r2SCAN predicts that interstitial I (I_i) diffusion in TiSi2 (Fddd) (lowest-energy state I on the Si sublattice with that Si kicked out, a < b < c, top saddle of the (010)-plane path, I neighbours: 4 Ti, 6 Si, Si relaxed off ideal sites) has a shortest iodine-titanium distance of 2.50 Å, a shortest iodine-silicon distance of 2.59 Å and an off-centre distance of iodine from the closest ideal silicon site (vacated) of 1.25 Å.